Computed values

With HSE06 on r2SCAN geometries, we obtain for an O atom (bonded to 1 Ga and 2 Zn at 1.81 to 1.93 Å) in low-density amorphous InGaZnO4 (5.53 g/cm³) (defect-free quenched configuration #8) (remark: such values missed their lab check; a learned potential made the glass) a quadrupole coupling C_Q of ¹⁷O of 4.48 MHz.